First-principles data

formula	symmetry	case	functional	net magnetization [μB/atom]
barium nickel oxide BaNi3O4	#65	in the BaCu3O4 lattice	hybrid DFT (HSE06)	0.25